Computed values

According to r2SCAN+rVV10, AlGaS3 (R3m, rhombohedral) has a ΔEf of -1.03 eV per atom.

According to r2SCAN+rVV10, As2K3Mg3Sb (Cmme, orthorhombic) has a modulus of elasticity in shear of 18 GPa and a Young's modulus of 45 GPa.

According to r2SCANh, B16Cu15GaS16Se16 (P1, triclinic) has a calculated Eg (with SOC) of 1.36 eV, a density of 4.94 g/cm^3 and an energy above the convex hull of competing phases of 73 meV atom⁻¹.

At the DFT (r2SCAN) level, N5Sc4Zr (P6_3/mmc, hexagonal) shows a ΔEf of -2.13 eV per atom.